DFT results

Al2SnS in I-42d / LAK / mh* (harmonic average over directions): 1.371 m0
H4SnNBr3 in R3 / DFT-r2SCAN / mh* (harmonic average over directions): 0.349 m0
LaHAt2 in R3m / vdW-DF2 / mh* (harmonic average over directions): 1.165 m0
Hg₂MgS₂Se₄Zn₃ in Cm / DFT-PBEsol / mh* (harmonic average over directions): 0.179 m0